CuPt-ordered In0.5Ga0.5P in R3m, neutral In on the P site (next to 1 Ga and 3 In), 28-atom supercell, elemental reference states by SevenNet-l3i5 (machine-learned potential) => formation energy 1.84 eV
Fe-Ni compound Fe2Ni3 in C2/m, (100) face, film 10.8 angstroms in thickness by PBEsol => work function 4.24 eV
Ir-Co compound IrCo in R-3m, (11-20) face, film 6.5 angstroms in thickness by PBE => density of states within about 0.2 eV of the Fermi level 1.383 states/eV per atom, spin polarisation near the Fermi level -11.93 %, largest spin moment on one atom 1.769 μB
ordered PtSe1.5Te0.5, neutral Te on the Se site (site 1 of 3) in a sheet, 24-atom supercell, elemental reference states by PET-OMAD-S (machine-learned potential) => formation energy 0.12 eV
ordered Sn0.25Ge0.125Si0.625 in P1 by PBEsol => density 3.960 g/cm³, mean distance to the nearest neighbour 2.414 Å, lattice constant a 7.024 Å, lattice constant b 8.111 Å, lattice constant c 8.112 Å, mean distance from Sn to its 4 nearest neighbours 2.584 Å
In2CO in P3m1 by SevenNet-l3i5 (machine-learned potential) => bulk modulus 94 GPa
EuFe2As2 (europium iron arsenide) in I4/mmm, (101) face, film 11.0 angstroms in thickness by PBEsol => surface energy 1.52 J/m²
Fe2NiSe3 in P21/m, sheet, 1 layer by rev-vdW-DF2 => density of states within about 0.2 eV of the Fermi level 0.637 states/eV per atom, largest spin moment on one atom 0.106 μB
Li8BC7 in P-1, middle dopant–dopant configuration by PBE (remark: doubtful: it includes the strain energy of another functional's geometry) => interaction energy of the pair (negative for attraction) -3.749 eV
dhcp Co in P63/mmc, (0001) surface, 4.0 Å film by LDA => density of states within about 0.2 eV of the Fermi level 0.792 states/eV per atom, spin polarisation near the Fermi level -53.76 %, largest spin moment on one atom 1.680 μB
NbWSe4 (niobium tungsten selenide) in Pmmn, nanosheet, 2-layer stack by LDA => density of states within about 0.2 eV of the Fermi level 0.560 states/eV per atom
Ag2PtH4 (silver platinum hydride) in I4/mmm by PBEsol => density 9.408 g/cm³, mean distance to the nearest neighbour 1.852 Å, lattice constant a 5.095 Å, lattice constant c 5.642 Å, mean distance from Ag to its 8 nearest neighbours 2.291 Å
wurtzite Si0.5Ge0.5(11-20) slab, 3.9 Å thick hydrogen-passivated film by LDA => ionization energy 5.41 eV
ordered Mg0.5Zn0.5S0.25Se0.75 in P3m1, P substituting for S, substitution level 1/4 by HSE03 => calculated widest gap near the Fermi level 2.293 eV, calculated gap between filled and empty levels 0.000 eV, net spin moment of the cell 1 μB, largest spin moment on one atom 0.279 μB
Sn2SSe3 in P21/m by rev-vdW-DF2 => hole mass (harmonic mean over directions) 0.726 m_e
WMoO6 in P4mm, Nb substituting for W, 1 in 4 by BLYP (remark: doubtful: it includes the strain energy of another functional's geometry) => substitution energy -0.07 eV
HfZrTiSiO8 in I-4m2 by PBE => mean electronic relative permittivity 4.566
rhombohedral CrCl3 in R-3, Mn substituting for Cr, substitution level 1/8 by rVV10 => net spin moment of the cell 1 μB
fcc Au by PBE => density of states within about 0.2 eV of the Fermi level 0.293 states/eV per atom, mean Fermi velocity 13.28 10⁵ m/s
D019 WIr3(0001) slab, film 8.8 angstroms in thickness by PBEsol => density of states within about 0.2 eV of the Fermi level 0.735 states/eV per atom
K3P (potassium phosphide) in P63/mmc, (0001) face, film 14.6 angstroms in thickness by PBE0@PBE => calculated band gap 1.58 eV
BiSbSeTe2, neutral Bi vacancy in a sheet, 35-atom cell by SCAN (remark: doubtful) => work function 5.25 eV
ZrSiC2(11-20) slab in P63mc, film 4.9 angstroms in thickness by PBE => work function 3.23 eV
ordered Zn0.5Cd0.5 in C2/m by PBEsol => volume 18.0 Å³ per atom